{"compound": "ordered GaSe0.75S0.25", "space_group": "#156", "method": "PBE+D3(BJ)", "minimum optical phonon frequency ω_min at the Γ point (imaginary modes negative) [1/cm]": 21.05}
{"compound": "antifluorite Li2Te", "space_group": "Fm-3m", "system": "at 6 GPa", "method": "r2SCAN", "minimum optical phonon frequency ω_min at the Γ point (imaginary modes negative) [1/cm]": 331.0, "direction-averaged optical dielectric constant": 4.809, "n_avg (long-wavelength limit, mean over directions)": 2.193, "refractive index difference ne − no": 0.000}